Simulation summary

initially bare Mo(110), after adsorbing 3.6 H per nm², 0.84 nm² cell by RPBE//r²SCAN+rVV10 (remark: r2SCAN+rVV10 missed its lab check on level shifts) -> WF 4.40 eV, work function change relative to the unmodified surface 0.02 eV
O-precovered Ru(0001) (θ_O = 0.25 ML, hcp hollows, 2×2) with F adsorbed at 15.9 atoms/nm², 1.01 nm² surface cell by RPBE//r²SCAN+rVV10 (remark: a rebuilt layer, which a real surface needn't reach; r2SCAN+rVV10 missed its lab check on level shifts) -> WF 7.29 eV, work function change relative to the unmodified surface 2.29 eV